First-principles data

NaSnP (space group P63mc) | HSE06, on the structure from r2SCAN+rVV10, of the electrons alone, at long wavelengths | n (HSE06): 2.998 | Δn (HSE06): 0.598